According to r²SCAN, a Ga atom (bonded to 4 O; 2.98 Å from the defect) at an O vacancy holding one H (charge -1; as H on metal; the missing O was bonded to 2 In, 1 Ga and 1 Zn; nearest metals In at 1.3 Å, In at 2.1 Å, Ga at 2.3 Å, Zn at 2.7 Å and Ga at 3.4 Å) in melt-quenched amorphous InGaZnO4 (quench rate 3 K/ps) (remark: not checked against measurements; a learned potential made the glass; metals trap two of the electrons, and in HSE06 such forms are almost never as stable as charge +1; without the cell's charged background, about 0.2 eV higher per unit of positive charge; with the core hole its sign may differ) has an initial-state chemical shift of the Ga 1s binding energy from its mean in the defect-free film of -0.11 eV and a Ga 1s binding energy shift in the initial-state approximation, relative to the same atom without the defect of -0.20 eV.